First-principles data

[TASK] BeSiN2 in P-42c: calculated bandgap energy = 4.77 eV